Relaxed structures from a DFT study of the reaction Si-CH3 + H2S → Si-SH + CH4 of one molecule with one Si-CH3 bond in organosilicate glass (SiCOH) with one methyl group to three Si (modelled as Si30C10O55H30)

They can include metastable forms, forms that only their symmetry keeps from distorting, and reference structures, such as a clean host or a free molecule. Many lattices were held, and may come from another functional. Learned potentials proposed many of the starting structures, and made any amorphous part.

A cell of the film with the gas or its products, at a minimum along the reaction's path (10 C, 32 H, 55 O, 1 S and 30 Si atoms), relaxed in r2SCAN+rVV10:
128
Lattice="11.9381 -0.1924 -0.2767 -0.1928 12.2302 -0.2485 -0.2786 -0.251 11.684" pbc="T T T"
Si 3.543 7.616 -0.174
C 9.124 9.641 -0.207
O 2.996 9.137 -0.067
H 11.893 1.278 0.022
O 1.254 11.073 0.01
O 3.309 4.057 0.124
O 0.758 4.526 0.072
O 5.807 3.159 0.18
O 2.394 6.556 0.222
Si 7.434 10.155 0.279
Si 4.256 2.776 0.428
Si 2.16 5.028 0.736
H 9.767 9.643 0.675
O 7.779 4.775 0.811
O 10.379 5.123 0.759
O 4.81 7.37 0.781
H 1.463 1.993 1.049
O 7.45 11.575 1.097
C 0.567 1.386 1.2
O 6.807 9.042 1.287
Si 0.826 11.883 1.341
H 11.642 7.691 1.609
H 9.453 2.227 1.653
Si 9.132 4.675 1.702
O 11.518 10.876 1.732
Si 5.764 7.986 1.909
H 0.014 1.824 2.037
O 4.12 2.451 2.033
H 1.352 8.438 2.236
C 9.421 3.009 2.42
O 6.481 1.396 2.533
O 2.027 11.869 2.466
C 2.098 4.956 2.572
O 6.57 6.778 2.589
C 0.341 8.343 2.65
O 5.282 11.239 2.618
Si 6.861 -0.161 2.662
H 1.929 3.932 2.921
O 8.98 5.764 2.906
Si 11.623 9.774 2.931
H 10.373 2.994 2.961
H 3.044 5.305 3.005
H 1.296 5.592 2.96
O 4.837 8.682 3.043
H 8.629 2.742 3.127
Si 5.266 2.27 3.15
H 0.4 7.664 3.508
O 10.11 9.623 3.483
O 5.891 3.697 3.595
Si 7.749 6.51 3.647
Si 4.826 10.138 3.726
O 7.578 11.856 3.742
Si 2.065 11.409 4.027
O 8.27 7.892 4.274
O 3.349 10.452 4.267
O 0.69 10.612 4.343
O 4.668 1.555 4.474
Si 9.352 8.986 4.748
O 7.139 5.621 4.854
O 5.918 10.188 4.936
Si 6.268 4.285 5.055
Si 7.271 11.079 5.13
H 10.174 5.201 5.191
O 2.412 0.46 5.267
O 8.539 10.161 5.503
O 10.451 8.33 5.714
Si 3.728 1.26 5.761
O 7.19 3.173 5.839
O 4.887 4.619 5.845
C 10.124 5.514 6.239
O 0.69 7.085 6.448
O 3.302 2.639 6.482
H 9.07 5.621 6.515
Si 11.032 7.078 6.549
O 7.211 -0.113 6.585
O 4.571 0.337 6.793
O 2.392 5.075 6.823
Si 3.717 4.144 6.881
H 10.543 4.707 6.852
H 7.372 9.012 7.309
Si 1.855 6.492 7.409
Si 7.365 3.029 7.451
O 3.138 7.489 7.484
Si 5.998 0.357 7.557
O 6.326 1.888 7.98
O 8.836 2.687 8.039
O 6.969 4.494 8.009
O 10.931 7.493 8.126
H 0.088 2.791 8.266
O 5.566 6.657 8.298
C 7.589 9.348 8.326
H 2.18 9.685 8.344
H 8.455 10.014 8.283
O 4.358 4.287 8.376
Si 4.312 7.649 8.591
O 4.801 9.172 8.63
O 5.757 11.612 8.588
Si 5.704 5.118 8.788
H 1.176 11.048 8.848
S 1.03 2.069 8.893
O 1.178 6.367 8.896
H 7.875 8.456 8.894
Si 6.079 10.083 9.072
C 2.012 10.404 9.15
H 2.901 11.035 9.225
H 8.621 0.127 9.581
H 10.377 0.402 9.606
Si -0.051 7.19 9.615
Si 9.079 2.496 9.665
C 9.421 0.73 10.027
H 3.774 1.327 10.015
H 0.929 2.806 10.013
O 3.72 7.123 9.99
O 10.264 3.495 10.148
O 11.052 6.013 10.297
O 7.707 2.94 10.416
O 6.008 4.999 10.367
O 0.421 8.474 10.467
O 6.156 10.095 10.693
H 9.301 10.058 10.74
Si 1.539 9.637 10.751
H 9.417 0.534 11.105
H 2.539 0.742 11.14
C 3.576 1.076 11.065
Si 10.946 4.616 11.093
H 8.841 8.376 11.061
H 4.226 0.236 11.335
Si 6.689 3.844 11.288

A cell of the film with the gas or its products, at a minimum along the reaction's path (10 C, 32 H, 55 O, 1 S and 30 Si atoms), relaxed in r2SCAN+rVV10:
128
Lattice="11.9381 -0.1924 -0.2767 -0.1928 12.2302 -0.2485 -0.2786 -0.251 11.684" pbc="T T T"
Si 3.567 7.679 -0.099
C 9.152 9.732 -0.125
O 3.016 9.2 0.006
O 5.842 3.095 0.105
O 1.303 11.159 0.073
O 3.407 4.172 0.174
O 0.812 4.557 0.177
O 2.413 6.622 0.287
Si 7.451 10.229 0.338
Si 4.277 2.826 0.422
H -0.023 1.566 0.516
Si 2.219 5.086 0.801
O 10.374 5.07 0.796
H 9.788 9.75 0.762
O 7.777 4.682 0.916
O 4.826 7.43 0.864
O 7.44 11.651 1.152
H 1.492 2.046 1.282
O 6.819 9.116 1.342
C 0.602 1.424 1.401
Si 0.883 11.909 1.442
H 9.523 2.193 1.797
Si 9.155 4.633 1.778
H 11.738 7.664 1.752
O 11.596 10.852 1.812
O 4.171 2.489 2.028
Si 5.801 8.043 1.974
H 0.058 1.799 2.274
H 1.443 8.434 2.364
C 9.47 2.994 2.543
O 6.508 1.452 2.648
C 2.188 5.006 2.64
O 6.631 6.836 2.621
O 2.092 11.868 2.56
Si 6.883 -0.107 2.741
O 5.306 11.296 2.727
C 0.434 8.337 2.783
H 2.074 3.973 2.985
H 1.354 5.592 3.038
O 8.999 5.752 2.96
H 10.412 3.002 3.103
H 3.116 5.403 3.068
O 4.891 8.725 3.131
Si 5.271 2.339 3.192
H 8.673 2.735 3.246
Si -0.242 9.963 3.302
O 5.884 3.774 3.631
O 10.182 9.63 3.571
Si 7.788 6.534 3.695
H 0.503 7.677 3.655
Si 4.873 10.176 3.824
O 7.632 11.877 3.795
Si 2.12 11.431 4.127
O 8.334 7.905 4.33
O 3.399 10.474 4.385
O 0.737 10.643 4.446
O 4.62 1.671 4.515
Si 9.404 8.998 4.826
O 7.137 5.676 4.905
O 5.974 10.224 5.025
Si 6.27 4.337 5.099
Si 7.331 11.111 5.191
H 10.236 5.23 5.257
O 2.445 0.486 5.365
H 11.514 0.017 5.526
O 8.594 10.189 5.562
Si 3.75 1.321 5.833
O 10.48 8.351 5.821
O 7.197 3.219 5.871
O 4.89 4.645 5.905
H 9.915 0.967 6.102
S 11.234 1.209 6.08
C 10.171 5.526 6.309
O 7.293 -0.055 6.631
O 3.311 2.666 6.618
H 9.114 5.619 6.577
O 0.723 7.123 6.552
Si 11.062 7.092 6.648
O 4.654 0.396 6.81
H 10.595 4.712 6.91
O 2.417 5.108 6.942
Si 3.746 4.184 6.972
H 7.427 9.037 7.374
Si 7.406 3.09 7.482
Si 1.89 6.537 7.512
Si 6.068 0.411 7.596
O 3.182 7.525 7.56
O 6.39 1.938 8.032
O 8.89 2.762 8.04
O 7.008 4.551 8.042
O 10.948 7.499 8.227
H 8.506 10.052 8.338
O 5.611 6.701 8.386
C 7.641 9.386 8.387
H 2.206 9.704 8.42
O 4.41 4.328 8.456
O 5.812 11.656 8.618
Si 4.358 7.697 8.665
O 4.849 9.221 8.675
Si 5.76 5.16 8.861
H 1.197 11.073 8.888
O 1.227 6.436 9.005
H 7.925 8.503 8.968
Si 6.127 10.131 9.117
C 2.035 10.441 9.209
H 2.922 11.074 9.271
H 8.777 0.165 9.529
H 10.517 0.495 9.515
Si 9.177 2.553 9.658
Si -0.018 7.237 9.721
C 9.565 0.786 9.97
H 3.66 1.42 10.01
O 10.366 3.544 10.139
O 3.767 7.195 10.071
O 7.813 2.966 10.446
O 6.097 5.014 10.431
O 11.113 6.062 10.428
O 0.43 8.548 10.55
O 6.191 10.156 10.738
Si 1.562 9.7 10.824
H 9.328 10.149 10.821
H 9.598 0.566 11.042
H 2.386 0.947 11.141
C 3.451 1.176 11.059
H 8.888 8.465 11.15
Si 11.006 4.627 11.159
H 4.021 0.274 11.311
Si 6.749 3.814 11.321

A cell of the film with the gas or its products, at a minimum along the reaction's path (10 C, 32 H, 55 O, 1 S and 30 Si atoms), relaxed in r2SCAN+rVV10:
128
Lattice="11.9381 -0.1924 -0.2767 -0.1928 12.2302 -0.2485 -0.2786 -0.251 11.684" pbc="T T T"
O 5.983 3.17 -0.174
O 3.164 9.226 -0.207
O 3.48 4.233 -0.097
C 9.103 9.494 -0.091
O 1.56 11.279 -0.039
O 2.433 6.669 0.051
Si 4.405 2.917 0.164
Si 7.411 10.103 0.287
Si 2.252 5.113 0.513
O 10.472 5.193 0.641
H 11.692 1.225 0.658
O 7.886 4.733 0.741
O 4.768 7.352 0.846
H 9.641 9.414 0.859
H 1.415 1.989 1.108
O 7.422 11.496 1.143
O 6.747 9.014 1.284
Si 1.052 11.829 1.395
C 0.657 1.33 1.542
H 9.705 2.273 1.561
Si 9.26 4.699 1.609
O 4.285 2.58 1.768
Si 5.759 7.947 1.949
O -0.13 10.827 1.914
H -0.039 7.681 2.05
C 9.608 3.047 2.329
C 2.179 4.962 2.346
Si 6.67 12.047 2.448
O 6.485 1.369 2.507
H 1.59 8.253 2.452
O 2.245 11.747 2.527
H 0.435 1.691 2.552
H 2.088 3.914 2.647
O 6.619 6.742 2.564
H 1.324 5.513 2.748
O 5.299 11.217 2.732
H 3.09 5.365 2.806
O 9.061 5.774 2.821
C 0.559 8.181 2.82
H 10.54 3.068 2.903
Si 5.29 2.342 3.001
H 8.8 2.746 3.004
O 4.897 8.634 3.139
Si -0.124 9.839 3.209
O 10.265 9.542 3.406
O 5.952 3.748 3.467
Si 7.832 6.494 3.591
H 0.574 7.557 3.72
Si 4.911 10.086 3.836
O 7.62 11.886 3.755
Si 2.192 11.349 4.104
O 8.357 7.882 4.209
O 4.534 1.729 4.296
O 3.453 10.386 4.441
O 0.792 10.577 4.368
Si 9.47 8.952 4.675
O 7.24 5.591 4.802
Si 6.309 4.286 4.95
O 6.058 10.144 4.992
Si 7.4 11.063 5.131
H 10.28 5.23 5.154
O 2.505 0.434 5.305
O 8.695 10.158 5.42
Si 3.799 1.329 5.682
O 7.177 3.111 5.709
O 4.925 4.621 5.746
O 10.535 8.294 5.674
C 10.243 5.494 6.216
O 3.363 2.654 6.51
H 9.193 5.559 6.517
O 0.779 7.098 6.457
Si 11.116 7.069 6.546
O 7.393 -0.151 6.617
O 4.796 0.443 6.603
H 10.704 4.677 6.78
Si 3.808 4.172 6.853
O 2.482 5.103 6.886
Si 7.46 3.05 7.308
H 7.565 9.113 7.324
Si 1.948 6.543 7.43
Si 6.139 0.381 7.501
O 3.234 7.534 7.462
O 8.988 2.819 7.803
O 7.083 4.532 7.823
O 6.514 1.896 7.957
O 5.691 6.691 8.144
O 10.992 7.512 8.115
O 4.517 4.31 8.319
C 7.739 9.478 8.339
H 2.454 9.971 8.257
H 8.561 10.198 8.297
Si 4.455 7.678 8.517
O 4.943 9.195 8.513
O 5.762 11.633 8.521
Si 5.866 5.171 8.661
H 1.586 11.408 8.805
O 1.29 6.516 8.931
H 8.074 8.617 8.926
Si 6.166 10.128 9.036
H 10.236 0.498 9.07
C 2.367 10.687 9.079
H 3.307 11.23 9.152
Si 9.458 2.985 9.363
Si 0.106 7.45 9.601
H 8.069 0.77 9.672
S 10.917 1.481 9.679
O 10.319 4.309 9.708
H 3.735 1.505 9.76
O 3.97 7.155 9.96
O 8.086 3.117 10.247
O 6.279 5.088 10.217
O 0.615 8.857 10.184
H 8.237 11.559 10.369
O 11.328 6.505 10.556
Si 1.805 9.879 10.63
C 8.028 0.339 10.667
O 6.169 10.048 10.665
C 3.575 1.263 10.817
H 9.428 9.867 10.931
H 6.995 0.341 10.999
H 2.519 1.018 10.951
Si 11.084 4.972 10.979
H 4.167 0.372 11.052
Si 6.925 3.884 11.102
H 8.772 8.237 11.16
H 8.64 0.909 11.36
Si 3.369 7.43 11.427
O 0.548 4.399 11.53

A cell of the film after the reaction, with the volatile product taken out (9 C, 28 H, 55 O, 1 S and 30 Si atoms), relaxed in r2SCAN+rVV10:
123
Lattice="11.9381 -0.1924 -0.2767 -0.1928 12.2302 -0.2485 -0.2786 -0.251 11.684" pbc="T T T"
Si 3.675 7.702 -0.213
C 9.251 9.732 -0.236
O 3.117 9.22 -0.107
O 1.421 11.194 -0.051
O 5.961 3.085 -0.05
O 3.53 4.184 0.035
O 0.931 4.568 0.079
O 2.531 6.635 0.177
Si 7.561 10.266 0.223
Si 4.391 2.828 0.273
H 11.597 1.203 0.424
Si 2.35 5.095 0.684
O 10.483 5.06 0.69
O 4.939 7.461 0.744
H 9.875 9.709 0.66
H 1.313 2.013 0.775
O 7.884 4.682 0.784
O 7.557 11.686 1.036
O 6.922 9.158 1.228
C 0.579 1.393 1.292
Si 0.968 11.909 1.327
H 9.569 2.19 1.691
Si 9.251 4.634 1.664
O 4.284 2.485 1.877
Si 5.907 8.081 1.856
H -0.101 7.808 1.971
O -0.218 10.986 1.959
H 0.36 1.867 2.255
H 1.547 8.373 2.304
C 9.557 2.996 2.433
O 2.179 11.912 2.444
O 6.622 1.486 2.542
C 2.347 5.003 2.522
O 6.743 6.877 2.501
Si 6.998 -0.075 2.625
O 5.418 11.331 2.602
C 0.535 8.295 2.719
O 9.092 5.759 2.839
H 2.229 3.967 2.857
H 3.288 5.385 2.935
H 1.529 5.597 2.94
H 10.521 2.995 2.953
O 4.991 8.759 3.009
Si 5.365 2.359 3.061
H 8.779 2.759 3.165
Si -0.124 9.94 3.201
O 5.956 3.806 3.496
O 10.294 9.626 3.462
Si 7.891 6.555 3.577
H 0.591 7.651 3.604
Si 4.98 10.213 3.699
O 7.744 11.906 3.68
Si 2.215 11.459 4.008
O 8.453 7.908 4.232
O 3.51 10.52 4.259
O 0.857 10.637 4.325
O 4.704 1.705 4.386
Si 9.512 9.015 4.722
O 7.224 5.696 4.778
O 6.082 10.255 4.899
Si 6.348 4.363 4.964
H 10.328 5.283 5.129
Si 7.441 11.138 5.072
O 2.538 0.513 5.247
O 8.694 10.205 5.447
Si 3.844 1.346 5.709
O 7.274 3.239 5.732
O 10.58 8.386 5.737
O 4.975 4.673 5.78
C 10.261 5.56 6.186
O 7.397 -0.04 6.522
O 3.41 2.687 6.507
H 9.203 5.654 6.45
O 0.818 7.145 6.454
Si 11.157 7.118 6.55
O 4.757 0.425 6.681
H 10.679 4.735 6.775
O 2.508 5.128 6.834
Si 3.84 4.207 6.854
Si 7.496 3.117 7.339
H 7.531 9.075 7.258
Si 1.989 6.558 7.408
O 3.284 7.542 7.449
Si 6.166 0.432 7.473
O 6.501 1.959 7.909
O 8.992 2.814 7.893
O 7.103 4.577 7.903
O 11.039 7.501 8.133
O 4.511 4.355 8.334
O 5.715 6.727 8.272
C 7.737 9.404 8.28
H 2.308 9.714 8.3
H 8.621 10.045 8.255
O 5.908 11.683 8.499
Si 4.46 7.722 8.552
O 4.95 9.245 8.565
Si 5.862 5.183 8.735
H 1.291 11.078 8.766
H 8.995 0.152 8.927
O 1.331 6.458 8.904
H 7.993 8.505 8.852
Si 6.227 10.161 9.006
C 2.135 10.453 9.086
H 3.018 11.092 9.144
Si 9.303 2.623 9.495
Si 0.086 7.258 9.623
S 9.918 0.621 9.787
H 3.748 1.464 9.845
O 10.495 3.574 10.017
O 3.87 7.215 9.957
O 7.945 2.987 10.303
O 6.212 5.021 10.301
O 11.231 6.082 10.342
O 0.531 8.573 10.443
O 6.295 10.194 10.625
Si 1.666 9.725 10.707
H 9.458 10.154 10.736
C 3.559 1.195 10.891
H 2.501 0.944 10.986
H 8.958 8.474 11.017
H 4.148 0.298 11.116
Si 11.129 4.645 11.063
Si 6.863 3.817 11.185

A cell of the film after the reaction, with the volatile product taken out (9 C, 28 H, 55 O, 1 S and 30 Si atoms), relaxed in r2SCAN+rVV10:
123
Lattice="11.9381 -0.1924 -0.2767 -0.1928 12.2302 -0.2485 -0.2786 -0.251 11.684" pbc="T T T"
Si 3.688 7.691 -0.219
C 9.249 9.69 -0.208
O 3.134 9.209 -0.082
O 5.948 3.132 0.016
O 3.491 4.152 0.032
O 1.433 11.188 -0.033
O 0.908 4.581 0.053
O 2.535 6.623 0.139
Si 7.554 10.231 0.227
H 11.828 1.332 0.294
Si 4.384 2.827 0.313
Si 2.328 5.093 0.665
O 10.473 5.115 0.665
O 4.939 7.421 0.748
H 9.869 9.702 0.692
O 7.876 4.752 0.788
H 1.537 2.047 0.952
O 7.539 11.657 1.032
O 6.909 9.129 1.236
C 0.7 1.44 1.302
Si 0.999 11.931 1.338
H 9.641 2.237 1.589
Si 9.255 4.67 1.647
O 4.263 2.506 1.92
H -0.16 7.864 1.919
Si 5.897 8.051 1.865
O -0.226 11.059 1.97
H 0.353 1.872 2.247
H 1.502 8.421 2.192
C 9.571 3.01 2.363
O 6.599 1.459 2.522
C 2.311 5.021 2.504
O 6.733 6.851 2.52
O 2.207 11.884 2.456
Si 6.979 -0.101 2.62
C 0.508 8.339 2.647
O 5.402 11.302 2.606
H 2.162 3.992 2.849
O 9.108 5.768 2.847
H 10.513 3.015 2.92
H 3.258 5.381 2.922
H 1.505 5.641 2.908
O 4.975 8.732 3.011
Si 5.369 2.348 3.078
H 8.772 2.719 3.051
Si -0.137 9.975 3.181
O 10.282 9.647 3.442
O 5.992 3.782 3.509
H 0.596 7.682 3.52
Si 7.897 6.552 3.585
Si 4.974 10.183 3.707
O 7.727 11.894 3.674
Si 2.223 11.438 4.021
O 8.449 7.917 4.223
O 3.509 10.489 4.285
O 0.852 10.63 4.325
O 4.724 1.686 4.405
Si 9.512 9.025 4.705
O 7.25 5.685 4.791
O 6.085 10.226 4.897
Si 6.376 4.349 4.975
Si 7.432 11.128 5.07
H 10.321 5.278 5.157
O 2.547 0.496 5.258
O 8.698 10.21 5.441
Si 3.85 1.335 5.721
O 7.302 3.231 5.749
O 10.594 8.391 5.702
O 4.996 4.66 5.78
C 10.27 5.575 6.209
O 0.833 7.155 6.431
O 7.378 -0.046 6.511
O 3.4 2.69 6.488
H 9.216 5.679 6.487
Si 11.175 7.137 6.533
O 4.751 0.428 6.713
Si 3.846 4.204 6.842
H 10.693 4.761 6.809
O 2.523 5.138 6.813
H 7.585 9.076 7.269
Si 7.507 3.104 7.356
Si 2.002 6.569 7.387
O 3.294 7.554 7.436
Si 6.173 0.425 7.49
O 6.505 1.955 7.921
O 9.001 2.807 7.925
O 7.11 4.561 7.926
O 11.071 7.548 8.111
H 8.626 10.13 8.237
O 4.508 4.344 8.327
O 5.716 6.713 8.251
C 7.784 9.436 8.281
H 2.358 9.745 8.324
Si 4.477 7.726 8.534
O 4.988 9.239 8.532
O 5.907 11.678 8.515
Si 5.856 5.176 8.73
H 1.406 11.147 8.809
O 1.342 6.467 8.882
H 8.088 8.565 8.871
Si 6.255 10.157 9
H 10.668 0.514 9.133
C 2.213 10.474 9.125
H 3.125 11.068 9.204
Si 9.26 2.641 9.539
Si 0.107 7.281 9.601
H 3.843 1.388 9.909
O 3.889 7.24 9.947
S 9.627 0.604 9.981
O 10.464 3.614 9.991
O 7.913 3.007 10.349
O 6.178 5.036 10.305
O 11.234 6.112 10.313
O 0.564 8.589 10.426
O 6.299 10.154 10.622
Si 1.7 9.729 10.726
H 9.456 10.082 10.738
H 2.553 0.9 11.016
C 3.613 1.154 10.955
Si 11.114 4.677 11.036
H 8.958 8.415 11.085
H 4.197 0.27 11.234
Si 6.836 3.861 11.215

A cell of the film after the gas was taken out (10 C, 30 H, 55 O and 30 Si atoms), relaxed in r2SCAN+rVV10:
125
Lattice="11.9381 -0.1924 -0.2767 -0.1928 12.2302 -0.2485 -0.2786 -0.251 11.684" pbc="T T T"
Si 3.542 7.632 -0.172
C 9.106 9.68 -0.196
O 2.991 9.152 -0.052
O 1.269 11.104 0.016
O 5.803 3.073 0.065
O 3.351 4.108 0.102
O 0.765 4.526 0.13
O 2.389 6.573 0.211
Si 7.407 10.185 0.269
H -0.009 1.51 0.362
Si 4.239 2.778 0.366
Si 2.183 5.043 0.737
O 10.329 5.056 0.73
H 9.746 9.709 0.688
O 7.73 4.687 0.843
O 4.806 7.378 0.783
O 7.394 11.612 1.072
H 1.462 2.006 1.2
C 0.568 1.385 1.282
O 6.781 9.078 1.283
Si 0.839 11.873 1.371
H 11.699 7.657 1.627
H 9.445 2.172 1.694
Si 9.105 4.617 1.706
O 11.544 10.833 1.743
Si 5.758 8.003 1.906
O 4.123 2.446 1.972
H -0.024 1.776 2.115
H 1.401 8.405 2.288
C 9.415 2.966 2.449
O 2.039 11.848 2.497
O 6.463 1.411 2.576
C 2.177 4.974 2.576
O 6.584 6.804 2.573
O 5.258 11.256 2.644
Si 6.837 -0.149 2.665
C 0.382 8.309 2.681
H 2.036 3.947 2.928
O 8.956 5.72 2.902
Si 11.647 9.738 2.947
H 10.371 2.967 2.983
H 3.125 5.341 2.986
H 1.37 5.59 2.985
O 4.827 8.688 3.044
Si 5.228 2.294 3.132
H 8.63 2.707 3.165
H 0.423 7.631 3.542
O 10.132 9.582 3.488
O 5.848 3.727 3.569
Si 7.744 6.498 3.641
Si 4.824 10.137 3.743
O 7.586 11.833 3.716
Si 2.067 11.393 4.06
O 8.293 7.863 4.281
O 3.355 10.444 4.311
O 0.696 10.588 4.368
O 4.582 1.627 4.458
O 7.097 5.631 4.846
Si 9.364 8.965 4.756
O 5.933 10.177 4.936
Si 6.234 4.289 5.037
Si 7.286 11.071 5.113
H 10.169 5.209 5.205
O 2.397 0.447 5.3
O 8.55 10.153 5.49
Si 3.703 1.275 5.771
O 7.164 3.175 5.809
O 4.851 4.595 5.84
O 10.447 8.328 5.751
C 10.112 5.511 6.256
H 9.057 5.617 6.526
O 0.68 7.08 6.478
O 7.232 -0.105 6.556
O 3.263 2.622 6.554
Si 11.022 7.069 6.581
O 4.599 0.353 6.757
Si 3.703 4.139 6.902
H 10.527 4.697 6.861
O 2.375 5.066 6.864
H 7.394 9.003 7.304
Si 7.37 3.041 7.42
Si 1.849 6.495 7.435
Si 6.021 0.365 7.53
O 3.14 7.483 7.482
O 6.35 1.891 7.966
O 8.85 2.719 7.993
O 6.964 4.501 7.981
O 10.922 7.48 8.159
O 5.569 6.656 8.305
C 7.605 9.347 8.32
H 8.47 10.012 8.277
O 4.362 4.287 8.387
H 2.173 9.664 8.36
Si 4.318 7.656 8.584
O 4.812 9.178 8.591
O 5.772 11.614 8.557
Si 5.714 5.117 8.788
H 1.177 11.037 8.841
O 1.189 6.391 8.93
H 7.887 8.46 8.898
Si 6.087 10.087 9.047
C 2.01 10.396 9.155
H 2.903 11.021 9.221
H 8.691 0.134 9.5
H 10.438 0.429 9.494
Si 9.124 2.516 9.611
Si -0.051 7.196 9.65
C 9.489 0.745 9.938
H 3.661 1.367 9.952
O 3.728 7.159 9.992
O 10.326 3.491 10.095
O 11.071 6.015 10.344
O 7.765 2.943 10.396
O 6.038 4.981 10.361
O 0.405 8.495 10.492
O 6.143 10.1 10.669
H 9.28 10.083 10.737
Si 1.534 9.649 10.767
H 9.514 0.533 11.012
C 3.447 1.118 10.998
H 2.387 0.87 11.073
Si 10.963 4.593 11.098
H 8.833 8.406 11.096
H 4.032 0.227 11.254
Si 6.698 3.796 11.262

A cell of the film with the gas or its products, at a minimum along the reaction's path (10 C, 32 H, 55 O, 1 S and 30 Si atoms), relaxed in r2SCAN+rVV10:
128
Lattice="12.0529 -0.1665 0.149 -0.1665 11.8521 0.194 0.1479 0.1981 12.4905" pbc="T T T"
O 10.355 0.092 0.216
O 4.24 1.148 0.646
H 2.978 3.966 0.556
O 3.845 9.128 0.552
C 8.354 9.475 0.593
Si 8.753 5.385 0.722
H 9.43 9.646 0.66
Si 2.666 1.556 0.756
O 6.685 2.048 1.125
O 5.733 7.366 1.124
H 7.854 10.324 1.063
C 2.429 3.311 1.242
H 1.369 3.588 1.204
H 10.256 7.249 1.233
H 8.107 8.583 1.173
O 9.336 2.174 1.426
O 7.903 4.333 1.632
H 2.849 6.347 1.605
Si 10.116 0.781 1.657
Si 5.469 1.136 1.669
Si 4.458 8.186 1.731
O 1.928 0.543 1.823
C 9.709 6.499 1.811
Si 7.911 2.759 1.915
O 5.845 11.477 2.11
H 2.8 3.495 2.256
O 11.5 1.079 2.445
H 10.439 5.895 2.36
C 3.214 7.011 2.395
H 9.081 7.013 2.543
O 9.01 11.641 2.698
H 2.356 7.535 2.828
Si 0.739 0.476 2.923
O 5.006 9.115 2.963
O 4.933 1.713 3.098
H 11.606 7.799 3.083
H 3.659 6.383 3.174
Si 5.724 10.484 3.394
O 7.751 2.464 3.484
O 0.127 10.806 3.451
O 7.217 10.193 3.963
Si 8.599 11.025 4.133
C 11.636 7.931 4.165
O 1.205 1.19 4.293
H 0.566 7.783 4.382
O 4.863 11.269 4.54
Si 4.933 1.036 4.579
H 10.88 7.276 4.61
Si 11.352 9.675 4.63
O 9.759 10.038 4.625
O 8.569 0.418 4.966
Si 7.76 1.829 4.958
O 3.62 1.487 5.355
O 6.227 1.556 5.405
H 3.689 8.268 5.434
H 6.464 7.781 5.475
Si 2.026 1.501 5.66
H 1.7 3.942 5.658
O 8.475 2.903 5.904
H 5.535 6.35 5.976
H 7.307 6.331 6.041
S 2.778 7.43 5.956
O 11.851 9.947 6.149
C 6.418 6.955 6.194
C 1.484 3.113 6.34
H 0.404 3.095 6.526
O 1.795 0.333 6.76
H 11.978 6.694 7.03
H 2.559 8.249 6.996
H 1.984 3.31 7.293
Si 8.935 3.259 7.401
O 9.736 4.663 7.389
H 0.762 5.473 7.599
Si 11.367 10.107 7.675
C 0.066 6.29 7.805
Si 6.411 7.567 7.924
O 10.549 11.487 7.861
O 9.899 2.073 7.957
O 3.252 10.307 7.964
O 10.425 8.87 8.083
O 7.81 8.363 8.195
O 5.211 8.628 8.211
Si 1.964 11.254 8.215
O 8.145 0.084 8.267
O 7.618 3.355 8.329
H 3.713 4.665 8.357
O 0.659 10.302 8.444
Si 9.685 0.554 8.478
H 0.526 6.958 8.541
Si 10.518 5.485 8.576
Si 4.523 9.904 8.904
O 5.504 11.188 8.947
O 6.273 6.307 8.95
Si 9.223 8.237 8.959
H 3.162 6.16 9.117
O 9.573 6.674 9.157
O 2.436 0.295 9.345
C 3.654 5.201 9.311
Si 6.815 11.848 9.609
O 10.724 4.437 9.793
Si 7.218 3.012 9.864
O 6.675 1.492 9.957
H 3.027 4.616 9.992
Si 5.345 5.454 9.979
O 9.912 0.495 10.08
O 6.057 4.026 10.303
O 9.132 9.034 10.365
O 4.008 9.526 10.385
O 0.25 0.295 10.71
H 1.324 8.034 10.683
O 8.547 3.184 10.78
O 7.31 10.941 10.841
Si 1.848 0.248 10.857
Si 10.052 3.725 11.069
O 6.705 8.45 11.239
Si 10.943 0.867 11.26
O 11.037 2.478 11.405
O 5.282 6.256 11.406
Si 7.925 9.534 11.354
H 2.53 7.012 11.494
C 1.959 7.943 11.572
O 2.261 1.534 11.734
Si 3.067 9.407 11.704
O 2.162 10.758 11.8
Si 6.417 7.141 12.146
O 9.969 4.786 12.278
O 7.817 6.344 12.276
H 1.298 7.869 12.443
